DFT results

compound	space group	case	method	lowest optical phonon at the zone centre (negative if imaginary) [cm⁻¹]
Co-Pt compound Co₂Pt₃	R3̄m	-	PET-OMat-S (machine-learned potential)	44.85
B1 In3 P2 Sb2	Pm	-	SevenNet-l3i5 (machine-learned potential)	10.59
AuPd2NiSn2	P3m1	-	HSE06 hybrid DFT	51.93
Fe-Pt-Al compound Fe₂PtAl₃	P4/mmm	-	PET-OMat-S (machine-learned potential)	103.9
Pd-Au-Sn compound PdAuSn₆	R3̄	-	DFT (PBEsol)	34.26
zirconium palladium platinum germanide Zr₂PdPtGe₂	Pmc2₁	-	MACE-MPA-0 (machine-learned potential)	74.64
lanthanum cadmium sulfide La₂CdS₄	Fd3̄m	-	DFT (PBEsol)	19.54
nickel boride NiB₄	R3̄m	-	PET-OMat-S (machine-learned potential)	267.9
Ca-Rh-Ga compound CaRh₃Ga₂	P6/mmm	-	PET-MAD-S 1.6 (machine-learned potential)	72.50
barium scandium iron oxide BaSc₂FeO₆	R3̄	-	PET-OMat-S (machine-learned potential)	-39.51
Al3 Ga1 P1 Sb3	R3m	-	PET-OMAD-S (machine-learned potential)	39.79
indium aluminum antimonide InAl₂Sb₃	Imm2	shear strain of +0.75% between the [010] and [100] directions	r2SCAN meta-GGA	52.55
erbium copper arsenide ErCu₂As₂	P3̄m1	-	MACE-MPA-0 (machine-learned potential)	72.94
GeTe3	P4/mmm	-	DFT (PBEsol)	-82.33
Li-Y-Ni-Sn compound LiYNiSn	F4̄3m	-	WC	144.4
Na2H4InO4Br	P4/nmm	-	SevenNet-l3i5+D3(BJ) (machine-learned potential)	65.90